Calculated properties

## ferroelectric orthorhombic hafnium(IV) oxide, defect pair of scandium on the hafnium site and titanium on the hafnium site, charge 0, spin 1/2, about C1 symmetry, nucleus: Sc with 7 O at 2.05 to 2.38 Å, part of the defect, 2.38 Å from the atom with the most spin
DD-PBE0 on HSE06 geometries results
remark: transition-metal guests' couplings missed their lab check; a lower, rearranged state exists; the electron may be partly the host's own
⁴⁵Sc isotropic hfc constant: -6.44 MHz
anisotropic hyperfine constant b of ⁴⁵Sc (A∥ = a + 2b): 0.80 MHz

## amorphous In-Ga-O with In:Ga = 3:1, In atom (bonded to 6 O at 2.11 to 2.30 Å), defect-free, quenched sample 8
LAK on r²SCAN geometries results
remark: such values missed their lab check, which had only other elements; a learned potential made the glass
¹¹⁵In C_Q: -128 MHz

## O*-driven removal of the hfac ligand from Ru(hfac)* as adsorbed CF₃C(O)₂CHC(CF₃)O on ruthenium(0001), leaving Ru*, hfac: hexafluoroacetylacetonate
r²SCAN+rVV10//rev-vdW-DF2 results
remark: the same calculation in rev-vdW-DF2 missed its lab check; the saddle is only one stage's, and another may be higher; the barrier may be far too high, as the path may not begin at the reactant's lowest pose; DFT didn't follow the whole path
activation energy Ea (reference: reactants adsorbed separately): 1.88 eV

## metallic silver in Fm3̄m, substitutional V (Ag site) at the 1/2⟨110⟩ dislocation of edge character, Burgers vector 1/2⟨110⟩, line along ⟨112⟩, glide plane (111), one defect per 9.9 Å of line
r²SCAN on PBEsol geometries results
remark: this method missed its lab check; only the best place tried, as it's hardly bound or is repelled
binding energy to the dislocation (positive = attractive): -0.03 eV

## reaction in water of the OH⁻ anion with the silicon nitride model compound Si(NH₂)₂(OH)-NHSiH₃ to break the Si–N bond, 2 further explicit waters, etchant at 1 mol/L, associative path
ωB97M-V/C-PCM//B3LYP-D4 results
remark: this method missed its lab check
Gibbs energy change ΔG for forming the prereaction complex from the separated reactants at 25 °C: -6.6 kJ/mol
first transition-state free energy with respect to infinitely separated reactants (silicon–oxygen bond formation and hydrogen transfer, 25 °C): 49.2 kJ/mol
Gibbs free energy change for forming the intermediate adduct from the separated reactants at 25 °C: 11.8 kJ/mol
relative Gibbs energy of TS2 at 25 °C (Si-N cleavage and 2 H transfers, separated reactants set to zero): 50.2 kJ/mol
Gibbs free energy of the product complex relative to the separated reactants at 25 °C: -34.6 kJ/mol

## gas-phase ligand exchange Ni(tmeda)Cl2 + SiH3N(CH3)2 → Ni(N(CH3)2)(tmeda)Cl + SiH3Cl, tmeda: tetramethylethylenediamine
collision-limit rate theory on ωB97M-V//ωB97X-D3(BJ) results
remark: not checked against measurements; no saddle was found, and the real rate may be far lower
log10 per-collision reaction probability (upper bound, 100 °C, high-pressure limit): -16.1
log10 per-collision reaction probability (upper bound, 200 °C, high-pressure limit): -12.9
log10 per-collision reaction probability (upper bound, 300 °C, high-pressure limit): -10.8
log10 per-collision reaction probability (upper bound, 400 °C, high-pressure limit): -9.4

## B4 zinc monoxide, defect pair of copper on the zinc site and sodium on the zinc site, charge -1, spin 1/2, about Cs symmetry, nucleus: O with 1 Cu at 1.86 Å, 2 Zn at 1.92 Å and 1 Na at 2.22 Å, 1.86 Å from the atom with the most spin
PBEsol on HSE06 geometries results
¹⁷O A_iso: -19.7 MHz
anisotropic ¹⁷O hyperfine coupling constant b (A∥ = a + 2b): -24.9 MHz
electric quadrupole interaction constant eQV_zz/h of O-17: 3.87 MHz
atomic spin population (Voronoi partitioning): 0.158 electrons

## Al(111) (clean surface), ordered monolayer of the carboxylic acid C13H23F3O2 (R-COOH → RCOO* + ½ H2, R = 12,12,12-trifluorododecyl), 3.63 molecules per nm², 1 per cell
rev-vdW-DF2 results
remark: not checked against measurements; a thicker slab binds a little more weakly
reaction energy per molecule relative to the uncoated surface and gas-phase molecules (negative = favorable): -2.76 eV
reaction energy per unit area relative to the uncoated surface and gas-phase molecules (negative = favorable): -10.0 eV/nm²

## Si(111)-(2×2) adatom/rest-atom model + 3.9 HCl/nm² (adsorbed on the bare surface), 1.53 nm² cell
r²SCAN+rVV10 results
remark: a rebuilt layer, which a real surface needn't reach; from a provisional projection
mean ICOHP for Cl-Si pairs where the added Cl binds to 1 Si: -6.88 eV
mean ICOBI per Cl–Si bond, added Cl with 1 Si neighbours: 0.88

## MoI₄ on the Si-terminated (110) surface of Mo₃Si precovered with 7.4 Cl/nm², 1.35 nm² cell
optB88-vdW//rev-vdW-DF2 results
remark: the same calculation in rev-vdW-DF2 missed its lab check on clean surfaces; the layer rearranges into a higher form than its reference, and a lower one may exist
adsorption energy (negative values indicate binding): -1.23 eV

## gas-phase protonolysis of the Rh–Cp bond in CpRh(CO)2 by HBr, giving RhBr(CO)₂ + CpH
PW6B95-D3(BJ)//ωB97X-D3(BJ) results
remark: the same calculation in ωB97M-V missed its lab check on transition metals' reaction enthalpies
enthalpy of reaction at 298 K: 81.0 kJ/mol

## Nb-doped W(100) (one substitutional dopant, site 1.5 Å below the surface)
r²SCAN+rVV10 on rescaled rev-vdW-DF2 geometries results
remark: the same calculation in rev-vdW-DF2 missed its lab check on pure metals
substitutional energy of Nb at the W site (μ_Nb and μ_W from the pure solids): -0.21 eV
energy of the impurity at this site relative to the same kind of site 4.6 Å deep (negative means more stable here): -0.02 eV

## GaN(0001):F (3 F per 4 top Ga), top Ga atom (originally bonded to 3 N and 3 F) carrying 2 NMe2 (the surface has 2 F fewer), 1.40 nm² cell
r²SCAN+rVV10 results
remark: a state may be metastable; the polar slab has an unscreened field
net Bader charge on the Ga atom: 1.73 e
total net charge on the ligands (Bader): -0.86 e
Δz of the Ga atom (positive outward): 0.22 Å
minimum Ga-surface bond length: 2.04 Å
number of bonds anchoring the gallium atom to the surface that remain: 3

## (101) surface of α-cristobalite SiO₂ with 4.9 Q³ silanols/nm², band of the Si-O stretch of OH bonded to Si (one mode per cell) at the reacting site after the step O-HfCl(OH)2* + H2O → O-Hf(OH)3* + HCl (earlier: HfCl4 binds at O-H and loses Cl as HCl, then H2O replaces the grafted group's Cl with OH, releasing HCl (twice)), 1.6 nm² cell
PBEsol results
remark: not checked against measurements; the product may have lower forms
infrared intensity I⊥ (per cell, field perpendicular to the surface plane): 40 km/mol

## zinc-blende gallium monoarsenide in F4̄3m, defect pair of carbon on the arsenic site and selenium on the arsenic site, charge 0, atom: C with 4 Ga at 2.02 to 2.06 Å, part of the defect
HSE06 ΔSCF on r²SCAN geometries results
remark: such values missed their lab check; one k-point can split like atoms by about 0.3 eV
ΔEB(C 1s) relative to C_As (q = -1): 0.30 eV

## α-Al2O3 in R-3c, C on O's site next to Si on Al's site, charge +1, spin 1, about C1 symmetry, nucleus: Si with 5 O at 1.78 to 1.92 Å and 1 C at 1.83 Å, part of the defect, 1.83 Å from the atom with the most spin
DD-PBE0 on HSE06 geometries results
remark: the isotropic part lacks core polarization
²⁹Si isotropic hyperfine coupling constant: 36.7 MHz
b(²⁹Si) (A∥ = a + 2b): -0.62 MHz